Simulation summary

compound  space group  system  theory  result
Bi2SbS2  C2/m  +3% biaxial strain in the (001) plane  DFT-HSE06  computed band gap 0.69 eV
cubic CoV  Pm-3m  +0.5% uniaxial strain along [110]  PBEsol+SOC  density of states within about 0.2 eV of the Fermi level 1.085 states/eV per atom; largest spin moment on one atom 1.175 μB; largest orbital moment on one atom, in size 0.037 μB